DFT results

r2SCAN+rVV10 predicts that a surface Si atom (bonded to 4 O, and to N of the adsorbate; 1.2 Å below the adsorbate-free surface's top heavy atom) beside the adsorbed product of the step O-Hf(NEtMe)3* + N2H4 → O-Hf(NEtMe)2(NHNH2)* + HNEtMe (earlier: Hf(NEtMe)4 binds at O-H and loses NEtMe as HNEtMe) on silanol-terminated SiO2 (α-cristobalite, (101) face) with 4.9 single ≡Si–OH sites per nm² (0.61 nm⁻² coverage) (remark: the product may have lower forms) has a smallest bond length d(Si–O) of 1.63 Å, a longest Si–O bond length of 1.69 Å and a Si–N bond length to the adsorbate of 2.10 Å.